Computed values

Measurements on CrH (P63/mmc) find a formation enthalpy of -6 kJ/mol, or -0.031 eV/atom (298 to 423 K). When hexagonal CrH in P63/mmc is calculated with LDA, the heat of formation is -0.19 eV/atom.

When corundum-type V2O3 in R-3c is calculated with PBE0 (remark: in its own antiferromagnetic order), the magnetization M is 0.00 μB per atom.